{"formula": "amorphous SiO2 surface at a coverage of 4.1 OH per nm²", "case": "surface Si atom (bonded to 4 O, and to C of the adsorbate; 1.4 Å below the adsorbate-free surface's top heavy atom) beside intact adsorbed 1,3-dimethylimidazol-2-ylidene, coverage 0.69 per nm²", "xc": "r2SCAN+rVV10", "remark": "one small patch, and a learned potential made the glass; the surface is metastable, as it has a lower form; at best metastable, as a reacted form is lower", "shortest Si-O bond distance [Å]": 1.70, "largest bonded Si–O distance [Å]": 1.73, "bond length between surface Si and adsorbate C [Å]": 1.95}